WP2 (Cmc21), (010) surface, 5.6 Å film by DFT-r2SCAN => D(E) averaged from about 0.2 eV below to about 0.2 eV above EF 0.664 states/eV per atom
LaMn₂Ge₂(101) slab (I4/mmm), 7.5 Å film by DFT-PBEsol => D(E) averaged from about 0.2 eV below to about 0.2 eV above EF 0.783 states/eV per atom, electron spin polarization in an energy window around EF -8.17 %, largest atomic spin magnetic moment 2.829 μ_B
TiMo₂VTe₈ (Pm), two-dimensional structure, 2 layers by PBE+D3(BJ) => D(E) averaged from about 0.2 eV below to about 0.2 eV above EF 0.515 states/eV per atom
Al₂Cu (P-3m1) by DFT (LDA) => D(E) averaged from about 0.2 eV below to about 0.2 eV above EF 0.269 states/eV per atom
1T-TaS₂, two-dimensional structure, 1 layer by rVV10 => D(E) averaged from about 0.2 eV below to about 0.2 eV above EF 0.558 states/eV per atom
PaC₂ (I4/mmm) by DFT (LDA) => D(E) averaged from about 0.2 eV below to about 0.2 eV above EF 0.825 states/eV per atom, average Fermi velocity 3.702 10⁵ m/s
LiNi₂Sn(110) slab (Fm-3m), 6.4 Å film by DFT-PBE => D(E) averaged from about 0.2 eV below to about 0.2 eV above EF 0.609 states/eV per atom
In2BP2As (I-4m2) by DFT-PBEsol (remark: doubtful) => D(E) averaged from about 0.2 eV below to about 0.2 eV above EF 0.072 states/eV per atom
PtNi3, (111) film, about 8 Å thick by DFT-r2SCAN => D(E) averaged from about 0.2 eV below to about 0.2 eV above EF 0.946 states/eV per atom, electron spin polarization in an energy window around EF -74.61 %, largest atomic spin magnetic moment 0.970 μ_B
Ga₃SbS₄(100) slab (I4/mmm), 13.5 Å film by DFT-PBEsol => D(E) averaged from about 0.2 eV below to about 0.2 eV above EF 0.370 states/eV per atom
Co₃Mn(111) slab (Pm-3m), 3.9 Å film by DFT-PBE (remark: doubtful) => D(E) averaged from about 0.2 eV below to about 0.2 eV above EF 2.162 states/eV per atom
Au, (111)-oriented slab, about 12 Å thick, with Pd for the outermost Au by LDA+SOC => D(E) averaged from about 0.2 eV below to about 0.2 eV above EF 0.601 states/eV per atom
Nb₂C(10-10) slab (P-3m1), 5.4 Å film by DFT-PBEsol => D(E) averaged from about 0.2 eV below to about 0.2 eV above EF 1.032 states/eV per atom
MgAl (R-3m) by DFT-r2SCAN => D(E) averaged from about 0.2 eV below to about 0.2 eV above EF 0.399 states/eV per atom, average Fermi velocity 12.50 10⁵ m/s
Pd₂Au(001) slab (Cmcm), 5.9 Å film by revPBE => D(E) averaged from about 0.2 eV below to about 0.2 eV above EF 1.231 states/eV per atom
AuIn₂(110) slab (Fm-3m), 6.9 Å film by DFT (LDA) (remark: doubtful) => D(E) averaged from about 0.2 eV below to about 0.2 eV above EF 0.393 states/eV per atom
PtCdPb, (110) film, about 9 Å thick, with Li for the outermost Cd by DFT-PBEsol (remark: doubtful) => D(E) averaged from about 0.2 eV below to about 0.2 eV above EF 0.504 states/eV per atom
hcp Tb(0001) slab (P6₃/mmc), 5.6 Å film by DFT (LDA) => D(E) averaged from about 0.2 eV below to about 0.2 eV above EF 9.776 states/eV per atom, electron spin polarization in an energy window around EF -79.16 %, largest atomic spin magnetic moment 5.919 μ_B
B2 CoFe by DFT-r2SCAN => D(E) averaged from about 0.2 eV below to about 0.2 eV above EF 0.352 states/eV per atom, average Fermi velocity 5.857 10⁵ m/s, electron spin polarization in an energy window around EF -20.25 %, largest atomic spin magnetic moment 3.063 μ_B; vs expt.: ordered moment 3 μB (CuZn type, for Fe, ordered state)
MoRu(11-20) slab (P-6m2), 5.5 Å film by DFT-PBE => D(E) averaged from about 0.2 eV below to about 0.2 eV above EF 1.141 states/eV per atom
Fe4Co (C2/m), (100) surface, 3.5 Å film by DFT-PBEsol (remark: doubtful) => D(E) averaged from about 0.2 eV below to about 0.2 eV above EF 2.041 states/eV per atom
ordered Hf₀.₅Ti₀.₅N(11-20) slab (P-6m2), 4.5 Å film by DFT-PBEsol => D(E) averaged from about 0.2 eV below to about 0.2 eV above EF 0.678 states/eV per atom
Ru₃Sb(111) slab (Pm-3m), 9.0 Å film by DFT-PBEsol => D(E) averaged from about 0.2 eV below to about 0.2 eV above EF 1.619 states/eV per atom
C54-TiSi₂(010) slab, 6.1 Å film by DFT-PBEsol => D(E) averaged from about 0.2 eV below to about 0.2 eV above EF 0.626 states/eV per atom
fcc Sc(111) slab, 5.4 Å film by SCAN => D(E) averaged from about 0.2 eV below to about 0.2 eV above EF 2.645 states/eV per atom
Lu (P63/mmc), (11-20) surface, 8.8 Å film by DFT-PBEsol => D(E) averaged from about 0.2 eV below to about 0.2 eV above EF 1.882 states/eV per atom
gamma-TiAl by WC => D(E) averaged from about 0.2 eV below to about 0.2 eV above EF 0.921 states/eV per atom, average Fermi velocity 3.628 10⁵ m/s
PtAu(11-20) slab (P-6m2), 7.0 Å film by DFT-PBEsol (remark: doubtful) => D(E) averaged from about 0.2 eV below to about 0.2 eV above EF 0.809 states/eV per atom
CoPdNi(11-20) slab (P3m1), 3.9 Å film by DFT-r2SCAN => D(E) averaged from about 0.2 eV below to about 0.2 eV above EF 0.898 states/eV per atom, electron spin polarization in an energy window around EF -66.25 %, largest atomic spin magnetic moment 2.182 μ_B
Pb₂CGe(10-10) slab (P6₃mc), 7.1 Å film by DFT-PBEsol => D(E) averaged from about 0.2 eV below to about 0.2 eV above EF 0.493 states/eV per atom
LaRh₂As₂ (P4/nmm) by DFT-r2SCAN => D(E) averaged from about 0.2 eV below to about 0.2 eV above EF 0.658 states/eV per atom
VS2 (P-3m1) by DFT-PBE => D(E) averaged from about 0.2 eV below to about 0.2 eV above EF 0.698 states/eV per atom, average Fermi velocity 3.322 10⁵ m/s